zincblende BN, Mg-vacancy pair (MgB–VN), charge +1, spin 1/2, about C3v symmetry, nucleus: B with 3 N at 1.48 to 1.49 Å, with the most spin, mean of 3 alike | HSE06 (remark: in a test radical the isotropic part was over 25% off the all-electron value) | isotropic ¹¹B hyperfine coupling a 7.20 MHz | axial ¹¹B hyperfine coupling b (A∥ = a + 2b) 10.2 MHz